Computed values

Q: What does r²SCAN+rVV10 give for Al0.67Sc0.33N (wurtzite), B content 16.7% of cation sites ((0001) film, +2% epitaxial strain, one Al24Sc16B8N48 SQS supercell) (remark: not checked against measurements)?
A: The longitudinal bulk acoustic wave velocity along the c axis, open circuit is 8.22 km/s.

Q: What does HSE06 give for Ga0.75Sc0.25N (wurtzite), In content 4.17% of cation sites (zero stress, one Ga34Sc12In2N48 special quasirandom structure (SQS)) (remark: not checked against measurements)?
A: The longitudinal bulk acoustic wave velocity along the c axis, open circuit is 7.30 km/s.

Q: What does PBEsol give for Ca-Ta co-doped wurtzite GaN with 33.3% Ca and 16.7% Ta on the cation sites (zero stress, one Ga24Ca16Ta8N48 special quasirandom structure (SQS)) (remark: not checked against measurements)?
A: The longitudinal bulk acoustic wave velocity along the c axis, open circuit is 4.41 km/s.

Q: What does PBEsol give for AlN (wurtzite), Lu content 16.7% of cation sites ((0001) film, -2% epitaxial strain, one Al40Lu8N48 SQS supercell) (remark: not checked against measurements)?
A: The longitudinal bulk acoustic wave velocity along the c axis, open circuit is 8.23 km/s.

Q: What does HSE06 give for Zn-Zr co-doped wurtzite AlN with 4.17% Zn and 4.17% Zr on the cation sites (zero stress, one Al44Zn2Zr2N48 special quasirandom structure (SQS))?
A: The longitudinal bulk acoustic wave velocity along the c axis, open circuit is 10.34 km/s.

Q: What does r²SCAN+rVV10 give for ZnO (wurtzite), Sr content 4.17% of cation sites (zero stress, one Zn46Sr2O48 special quasirandom structure (SQS)) (remark: not checked against measurements)?
A: The longitudinal bulk acoustic wave velocity along the c axis, open circuit is 6.31 km/s.

Q: What does PBEsol give for wurtzite Al0.67Sc0.33N with 4.17% Mg on the cation sublattice and 4.17% O on the anion sublattice (zero stress, one Al30Sc16Mg2N46O2 special quasirandom structure (SQS))?
A: The longitudinal bulk acoustic wave velocity along the c axis, open circuit is 8.29 km/s.

Task: estimate the r2SCAN result for Na-In co-doped wurtzite ZnO with 8.33% Na and 8.33% In on the cation sites (zero stress, one Zn40Na4In4O48 special quasirandom structure (SQS)) (remark: not checked against measurements).
Answer: longitudinal bulk acoustic wave velocity along the c axis, open circuit 5.93 km/s

Task: estimate the r2SCAN result for Mg-Ti co-doped wurtzite Al0.67Sc0.33N with 2.08% Mg and 2.08% Ti on the cation sites (zero stress, one Al30Sc16TiMgN48 special quasirandom structure (SQS)).
Answer: longitudinal bulk acoustic wave velocity along the c axis, open circuit 8.69 km/s

Q: What does LDA give for Ga0.75Sc0.25N (wurtzite), B content 8.33% of cation sites (zero stress, one Ga32Sc12B4N48 special quasirandom structure (SQS)) (remark: not checked against measurements)?
A: The longitudinal bulk acoustic wave velocity along the c axis, open circuit is 7.41 km/s.

Task: estimate the PBEsol result for wurtzite Al0.75Sc0.25N with Ca on 2.08% of the cation sites and O on 2.08% of the anion sites (stress-free, one quasi-random Al35Sc12CaN47O cell).
Answer: longitudinal bulk acoustic wave velocity along the c axis, open circuit 8.93 km/s

Q: What does LDA give for Ca-Hf co-doped wurtzite AlN with 8.33% Ca and 8.33% Hf on the cation sites ((0001) film, +2% epitaxial strain, one Al40Ca4Hf4N48 SQS supercell) (remark: not checked against measurements)?
A: The longitudinal bulk acoustic wave velocity along the c axis, open circuit is 8.34 km/s.

Task: estimate the HSE06 result for Ca-Hf co-doped wurtzite GaN with 4.17% Ca and 4.17% Hf on the cation sites (zero stress, one Ga44Ca2Hf2N48 special quasirandom structure (SQS)) (remark: not checked against measurements).
Answer: longitudinal bulk acoustic wave velocity along the c axis, open circuit 7.56 km/s

Q: What does r2SCAN give for wurtzite GaN with La on 16.7% of the cation sites ((0001) film at -2% biaxial strain, one quasi-random Ga40La8N48 cell) (remark: not checked against measurements)?
A: The longitudinal bulk acoustic wave velocity along the c axis, open circuit is 6.97 km/s.

Q: What does PBEsol give for wurtzite GaN with Y on 16.7% of the cation sites ((0001) film at 0% biaxial strain, one quasi-random Ga40Y8N48 cell) (remark: not checked against measurements)?
A: The longitudinal bulk acoustic wave velocity along the c axis, open circuit is 6.93 km/s.

Task: estimate the HSE06 result for wurtzite-structure AlN alloyed with La at 25% cation-site occupancy, La atoms filling entire columns along c (Al36La12N48 cell at its equilibrium lattice parameters).
Answer: longitudinal bulk acoustic wave velocity along the c axis, open circuit 8.40 km/s